Computed values

| Formula | Case | Theory | d(Ir–O_carboxyl) [Å] | Shortest Ir–Ow bond distance [Å] | Longest Ir–O(H2O) bond [Å] |
|---|---|---|---|---|---|
| [Ir(C2H3O2)(H2O)5]²⁺ in aqueous solution | octahedral, singlet, ligand bound by 1 carboxyl O; ligand, in any protonation state: acetate | B3LYP-D4/C-PCM with no outer waters | 2.021 | 2.050 | 2.093 |